First-principles data

pristine β-Si₃N₄(101̄0), N atom (bonded to 3 H, and to Si of the surface) of intact adsorbed NH3, at a coverage of 0.76/nm² by r²SCAN ΔSCF on r²SCAN+rVV10 geometries (remark: not checked against measurements) -> EB(N 1s) − EB(N 1s of N bonded to 3 H in gas-phase NH₃) 3.52 eV, initial-state N 1s chemical shift referenced to N bonded to 3 H atoms in the free NH₃ molecule 5.16 eV, core-hole screening part of the N 1s CLS relative to N coordinated to 3 H in an isolated NH₃ molecule -1.64 eV
amorphous oxide with a metal composition of In:Ga:Zn = 2:1:3, Zn atom (bonded to 4 O at 1.97 to 2.01 Å), melt-quench model no. 6, without defects by LAK on r²SCAN geometries (remark: such values missed their lab check; a learned potential made the glass) -> nuclear quadrupole coupling constant C_Q of ⁶⁷Zn 44.7 MHz
amorphous oxide with a metal composition of In:Ga:Zn = 1:1:2, O atom (neighbours Ga at 1.85 Å (which has 4 O), Ga at 1.92 Å (4 O), In at 2.10 Å (6 O); 2.37 Å from the defect) at interstitial H (charge -1; as H on metal; nearest metals Ga at 1.7 Å, Zn at 1.8 Å, Zn at 2.3 Å, Ga at 2.4 Å and Ga at 3.5 Å) by HSE06 on r²SCAN geometries (remark: such values missed their lab check; a learned potential made the glass; usually not the lowest form at this charge) -> ¹⁷O NMR quadrupolar coupling parameter C_Q 5.49 MHz, quadrupole asymmetry parameter η 0.39
hydroxylated α-Al₂O₃(0001) slab carrying 15.3 bridging OH groups per square nanometre, reaction O-H* + (O)2InMe* → (O)3In* + CH4 (later ligand exchange; following O-H* + InMe3 → O-InMe2* + CH4 and then O-H* + O-InMe2* → (O)2InMe* + CH4; the grafted In is bonded to two O and one OH of the surface), lateral cell size 1.37 nm² by transition-state theory on HSE06-D3(BJ)//r²SCAN+rVV10 (remark: r2SCAN+rVV10 missed its lab check on barriers) -> log₁₀ of the barrier-crossing rate constant (s⁻¹) starting from the initial state at 100 °C -14.8, log₁₀ of the barrier-crossing rate constant (s⁻¹) starting from the initial state at 200 °C -9.0, log₁₀ of the barrier-crossing rate constant (s⁻¹) starting from the initial state at 300 °C -5.3, log₁₀ of the barrier-crossing rate constant (s⁻¹) starting from the initial state at 400 °C -2.6
aqueous cleavage of the Ti-N bond of Ti(OOH)(OH)2-NHTi(OH)3 (a cluster model of titanium nitride in peroxide) by HF with H3O⁺, 3 extra explicit H2O, [preassociated etchant] = 1 M, via initial coordination of the entering group to the metal by LC-ωPBE-D3(BJ)/SMD//B3LYP-D4 (remark: this method missed its lab check; includes the metal's uptake of water; the metal may hold too few waters; forms with a further bridge, which can be much lower, were left out) -> Gibbs free energy of the reactant complex relative to the separated reactants at 25 °C -54.2 kJ/mol, relative Gibbs energy of TS1 (Ti-F formation, 25 °C, separated reactants taken as zero) -20.8 kJ/mol, relative free energy of the pre-cleavage intermediate carrying a new non-aqua ligand on the metal (25 °C, sum of isolated reactants set to zero) -80.3 kJ/mol, Gibbs free energy change ΔG on going from the separated reactants to the second TS (Ti–N scission) at 25 °C -44.3 kJ/mol, ΔGPC relative to isolated reactants (T = 25 °C) -165.8 kJ/mol
amorphous In-Ga oxide (In:Ga = 1:2), O atom (bonded to 3 Ga; 3.99 Å from the defect) at interstitial H (charge +1; as a hydroxyl; nearest metals Ga at 2.4 Å, In at 2.6 Å, In at 2.7 Å, In at 3.0 Å and Ga at 3.1 Å) by r2SCAN meta-GGA (remark: such values missed their lab check; a learned potential made the glass) -> ¹⁷O NMR quadrupolar coupling parameter C_Q 5.51 MHz, quadrupole asymmetry parameter η 0.45
hydroxylated anatase TiO2(001), with 4.7 terminal OH per nm², S atom (bonded to H and C, and to Ti of the surface) of intact adsorbed HexSH, coverage 0.78 per nm² by HSE06 ΔSCF on r²SCAN+rVV10 geometries (remark: its lab check passed, but had no case like this; the real surface's full reconstruction is left out) -> BE(S 2p3/2) relative to E_vac of the surface prior to adsorption (single-line experimental calibration) 169.04 eV
Cl substituting for Co at the coincidence interface of B20 CoSi(001) with TiN(001), A = 0.77 nm² per solute, coincidence lattice of 4:9 surface meshes, azimuthal rotation 0°, TiN strained by -2.4% and -2.4% by RPBE (remark: not checked against measurements; an idealized interface, with no sites tried inside the TiN; the interface was relaxed in a higher electronic state; the solute relaxes over 1 Å off that site) -> impurity segregation energy at the most favourable site with respect to a substitutional lattice site in bulk CoSi (negative = exothermic) -3.94 eV